Computed values

Calculations on moissanite-6H (SiC) ((0001)-plane biaxial strain: +0.8%) with DFT-HSE06 yield a calculated lowest direct bandgap of 4.166 eV. In experiments on unstrained SiC (3C, F-43m), the smallest direct gap is 6.0 eV (298 K). Calculations on AgIn5S8 (F-43m) with DFT-PBEsol (remark: doubtful: the gap is so narrow that the bands may be crossed or inverted) yield a calculated lowest direct bandgap of 0.126 eV. With HSE06@PBE, we obtain for orthorhombic InAlAs2 (Pmn21) (at the lattice parameters of GaAlAs2) a calculated lowest direct bandgap of 1.673 eV. With LAK, we obtain for Mg2HfSiO6 (R3) (+2.4% uniaxial strain along [0001]) a calculated lowest direct bandgap of 5.664 eV.